DFT results

compound & symmetry & system & functional & average transverse strain [%] \\
\hline
trigonal Pt2 Se10 Sn2 Ta1 & P3̄m1 & +0.8% uniaxial strain along [1-100] & r2SCAN+D3(BJ) & -0.260 \\
rhombohedral As1 Ba2 Ga1 Pd6 & R3̄m & -1.5% uniaxial strain along [0001] & DFT (r2SCAN) & 0.520 \\
tetragonal cobalt distannide & I4/mcm & -1.5% uniaxial strain along [001] & DFT (r2SCAN) & 0.338 \\
hexagonal Ca1 Ge1 Mg1 & P6̄2m & +1.6% uniaxial strain along [0001] & DFT (r2SCAN) & -0.283 \\
Hf2RuAl3 & P63/mmc & +3.6% uniaxial strain along [11-20] & DFT (r2SCAN) & -0.856 \\
trigonal Cd1 Se1 Te2 Zn2 & P3m1 & +1.5% uniaxial strain along [11-20] & hybrid DFT (HSE06) & -0.426 \\
Be2Hf & P6/mmm & +1.5% uniaxial strain along [11-20] & DFT (r2SCAN) & -0.259 \\
TaNb2Co8Al & R3m & -0.5% uniaxial strain along [0001] & DFT (PBEsol) & 0.137 \\
rhombohedral Co6 Nb7 & R3̄m & +1.5% uniaxial strain along [11-20] & DFT (r2SCAN) & -0.382 \\
Ta2Mo2CN3 & P3m1 & +0.5% uniaxial strain along [0001] & DFT (r2SCAN) & -0.120 \\
Mg₂Ni₃Si Laves phase & - & -2% uniaxial strain along [0001] & DFT (r2SCAN) & 0.538 \\
tetragonal Cr2 N4 Nb1 W4 Zr1 & I4mm & -1.2% uniaxial strain along [001] & DFT (r2SCAN) & 0.258 \\
hexagonal Co1 In1 Ni2 Sb1 & P6̄m2 & +1.5% uniaxial strain along [1-100] & DFT (r2SCAN) & -0.532 \\
TiVMo2O6 & R3 & +2% uniaxial strain along [0001] & DFT (r2SCAN) & -0.930 \\
tetragonal Co3 Fe5 Ni1 Pt1 & P4mm & -1.5% uniaxial strain along [110] & DFT (PBEsol) & 0.550 \\
delta-Pd₂Al₃ & P3̄m1 & +2% uniaxial strain along [1-100] & DFT (r2SCAN) & -0.538 \\
rhombohedral Ge3 Si1 Sn4 & R3m & -0.75% uniaxial strain along [0001] & DFT (r2SCAN) & 0.161 \\
rhombohedral Al1 In6 Sb7 & R3m & +1% uniaxial strain along [0001] & DFT (r2SCAN) & -0.216 \\
rhombohedral perovskite LaCuO₃ & - & -2% uniaxial strain along [0001] & DFT (r2SCAN) & 0.665 \\
Hf2N & I41/amd & +2.4% uniaxial strain along [110] & DFT (r2SCAN) & -0.756 \\
trigonal Rh3 Sb1 Zn2 & P3̄m1 & -0.8% uniaxial strain along [11-20] & DFT (r2SCAN) & 0.512 \\
rhombohedral Cu2 Nb1 O6 V1 & R3 & -4.5% uniaxial strain along [0001] & DFT (r2SCAN) & 1.037 \\
W3Ti2Si2C7 & R3m & +1% uniaxial strain along [0001] & DFT (r2SCAN) & -0.322 \\
rhombohedral Al7 Pd2 Y3 & R3̄m & -1% uniaxial strain along [0001] & DFT (r2SCAN) & 0.260 \\